First-principles data

C vacancy near the interface of SiO2 on 4H-SiC(11-20), 4-fold Si-coordinated site in 4H-SiC, 2.2 Å away from interface 2 by HSE (remark: one site in one model; one charge is only metastable; the defect moves or rebonds away from this site; a charge may be bound only by the small cell; this method missed its lab check) -> fixed-geometry -1 → 0 level above the valence-band edge of 4H-SiC 3.33 eV, E(q = 0, geometry of q = -1) − E(q = 0, relaxed geometry) 0.12 eV, mass-weighted displacement ΔQ between charge states 0 and -1 0.6 amu^½ Å